Simulation summary

Calculations on Ce4PaS10 (I4/m) with HSE06 yield a calculated electronic band gap of 1.08 eV.